DFT results

carbon subsulfide (Cmce), (011) facet
functional: r2SCAN+rVV10
surface formation energy: 0.1 J/m²

Li14Pt5B10C10 (R-3m), (0001) facet
functional: r2SCAN+D4
surface formation energy: 0.3 J/m²

RuTaO4 (I41md)
functional: r²SCAN
V/N: 11 Å^3/atom

antimony triazide (P-1)
functional: r2SCAN+rVV10
density: 2.92 g/cm^3
energy relative to competing phases: 606 meV per atom
cohesion energy: 4.02 eV atom⁻¹

Cs2Ir3Sb3 (P6_3/mcm)
functional: r2SCAN+rVV10
bulk modulus: 53 GPa

GaB4As5 (I-4m2)
functional: r2SCAN+rVV10
rigidity modulus: 105 GPa
Young's modulus (Y): 245 GPa

CuNi3Te4 (C2/m), (112) facet, no spin
functional: r2SCAN+rVV10
workfunction: 4.7 eV

CaCu6O8 (Fm-3m)
functional: r²SCAN
rigidity modulus: 45 GPa
Young's modulus (Y): 123 GPa

anti-Ruddlesden-Popper Sr4Sb2O (I4/mmm)
functional: r²SCAN
formation energy: -1.8 eV atom⁻¹

NaAg2AlF6 (P2_1/c), (001) facet, slab: large
functional: the study of adsorption in HSE06 (starting from r2SCAN+rVV10's structures)
energy of adsorption of CO from the Heyd–Scuseria–Ernzerhof (HSE06) functional: -0.61 eV

LiMn14S14I (I-4)
functional: HSE06
maximum local magnetic moment: 4.31 μB
net magnetization: 0.00 T
energy by which FM order is favored over the best competing order: -108 meV per magnetic atom

LiTaN2 (R-3m)
functional: DD-r2SCANH with spin-orbit coupling
theoretical Eg: 2.2 eV

Y4In2Se7 (C2/m), (112) facet
functional: r2SCAN+rVV10
surface formation energy: 0.7 J/m²

TaNbC (P3m1), O in dilute solid solution
functional: r²SCAN
ΔH_sol(O on C site): -3.49 eV
solution energy of O on the C site at saturation: 0.95 eV
O_C defect relaxation volume ΔV_rel: -1.6 Å^3

RbZnSb (P6_3/mmc)
functional: r2SCAN+rVV10
density: 4.58 g/cm^3
energy relative to competing phases: -94 meV per atom
cohesion energy: 2.25 eV atom⁻¹

Y2ScNi (Pnma), (010) facet
functional: r²SCAN
remark: on (010), next to Y
r2SCAN CH4(g) dissociative chemisorption barrier: 0.43 eV
dissociation barrier of adsorbed CH4 (r2SCAN): 0.59 eV
energy of the CH4 dissociation transition state with the r2SCAN functional: 0.43 eV

CaMgCd2S4 (Pc)
functional: r2SCAN+rVV10
V/N: 26 Å^3/atom

BaZnO2 (P3121)
functional: r2SCAN+U
total magnetic moment per atom: 0.0 Bohr magnetons per atom

InGaS3 (R3m)
functional: r2SCAN+rVV10
formation energy: -0.8 eV atom⁻¹

Zn2Ga4Cr3Te12 (C2/m), (001) facet
functional: r2SCAN+rVV10
workfunction: 4.5 eV

Ta9S2 (I4/mmm)
functional: r2SCAN+rVV10
total magnetic moment per atom: 0.0 Bohr magnetons per atom

Ni9Pd2B10 (Pm-3m)
functional: r²SCAN
density: 7.41 g/cm^3
energy relative to competing phases: 87 meV per atom
cohesion energy: 5.50 eV atom⁻¹
DOS at the Fermi level: 0.44 per eV per atom

alpha-bismuth stannate (Cc), (201) facet
functional: r²SCAN
remark: may be polar
surface formation energy: 1.1 J/m²

Sc7In2B10Sb (P3m1)
functional: r²SCAN
bulk modulus: 128 GPa

Be2GeO4 (I-42d)
functional: HSE06
theoretical Eg^dir: 6.05 eV
theoretical SOC-corrected band gap: 6.01 eV
density: 4.25 g/cm^3
energy relative to competing phases: 74 meV per atom
lab value: Be2GeO4 (R-3): density = 3.868 g/cm³

K2V(PO4)2 (P-3)
functional: r2SCAN+U
formation energy: -2.5 eV atom⁻¹

Sc2Si2S7 (P2_1/c)
functional: HSE06
theoretical Eg^dir: 2.21 eV

Pd16AlBi7 (P4/mmm)
functional: r²SCAN
density: 12.17 g/cm^3
energy relative to competing phases: 65 meV per atom
cohesion energy: 3.82 eV atom⁻¹
DOS at the Fermi level: 0.40 per eV per atom

Zr3Si2 (P4/mbm), (111) facet
functional: r²SCAN
surface formation energy: 2.1 J/m²

Nb14IrAl6C7 (P6_3/m)
functional: r²SCAN
total magnetic moment per atom: 0.0 Bohr magnetons per atom

Nb2Ni3Si (P4_332)
functional: r²SCAN
bulk modulus: 225 GPa

RaGe4O9 (P-6c2)
functional: r²SCAN
density: 5.43 g/cm^3
energy relative to competing phases: 17 meV per atom
cohesion energy: 5.10 eV atom⁻¹